First-principles data

At the HSE06 level, a neutral Y vacancy (next to 3 Se and 3 Te) in Y8SbTe4Se3 in R-3m (32-atom cell) shows a density of states within about 0.4 eV of the Fermi level of 0.375 states/eV per atom.
According to rMS-RPBEl, neutral Vac_Sc (16-fold site) in Ni7Sc3P4 in C2/m (28-atom cell) has a density of states within about 0.4 eV of the Fermi level of 0.586 states/eV per atom.